Simulation summary

Compound; Case; Functional; Remark; Total electron-impact ionization cross section at 12 eV [Å²]; Total electron-impact ionization cross section at 15 eV [Å²]; Total electron-impact ionization cross section at 20 eV [Å²]; Total electron-impact ionization cross section at 30 eV [Å²]; Total electron-impact ionization cross section at 50 eV [Å²]; Total electron-impact ionization cross section at 70 eV [Å²]
gaseous Si(OMe)3(OAc); name: (acetato)trimethoxysilane; binary-encounter-Bethe (BEB) theory on Hartree-Fock orbitals with an ωB97M-V threshold; not checked against measurements; 0.136; 1.18; 4.78; 11.7; 18.5; 20.7
gaseous NH2Cl; name: chloroamine; binary-encounter-Bethe (BEB) theory on Hartree-Fock orbitals with an ωB97M-V threshold; not checked against measurements; 0.190; 0.787; 2.02; 3.85; 5.43; 5.79
gaseous WOF4(AsH3); name: (arsine)tetrafluorooxotungsten; binary-encounter-Bethe (BEB) theory on Hartree-Fock orbitals with an ωB97M-V threshold; "not checked against measurements; Hartree-Fock's electronic state may differ from DFT's"; 0.0822; 0.436; 2.11; 6.11; 10.1; 11.6
gaseous WOF4(NHMe2); name: (dimethylamine)tetrafluorooxotungsten; binary-encounter-Bethe (BEB) theory on Hartree-Fock orbitals with an ωB97M-V threshold; "not checked against measurements; Hartree-Fock's electronic state may differ from DFT's"; 0.0706; 0.334; 2.19; 7.10; 12.3; 14.3